First-principles data

Calculations on the complex formed by an O-site vacancy and substitutional Ti on the Zr site in baddeleyite (zirconium dioxide) (charge -1, spin 1/2, on the O site with 3 Zr at a mean 2.09 Å, about C1 symmetry, nucleus: Zr with 6 O at 2.04 to 2.29 Å, 3.85 Å from the atom with the most spin) with HSE06 (remark: hardly checked against measurements for such a metal; the isotropic part lacks core polarization) yield a Zr-91 spin-dipolar hyperfine constant A_dip (A∥ = A_iso + 2A_dip) of 3.98 MHz.